Simulation summary

Crystal; Space group; System; Method; Remark; A(⁹¹Zr) principal value (smallest in magnitude) [MHz]; Intermediate-magnitude principal value of the ⁹¹Zr hyperfine tensor [MHz]; A(⁹¹Zr) principal value (largest in magnitude) [MHz]
monoclinic zirconia; P2_1/c; Sr_Zr–Cl_O complex, charge -2, spin 1/2, on the O site with 3 Zr at a mean 2.09 Å, about C1 symmetry, nucleus: Zr with 7 O at 2.06 to 2.30 Å, 3.09 Å from the atom with the most spin; HSE06; "hardly checked against measurements for such a metal; much of the isotropic part may be the PAW potential's error; the isotropic part is numerically unsure by about 3 MHz; the orbital term is left out, and may be large; the isotropic part lacks core polarization"; 16.8; 34.9; 43.1